DFT results

Formula & Space group & Theory & Formation energy [eV/atom] \\
\hline
HfTiTa4Nb4Se16 & P3m1 & optB88-vdW & -0.97 \\
ZnInPTe & P3m1 & r2SCAN+rVV10 & -0.43 \\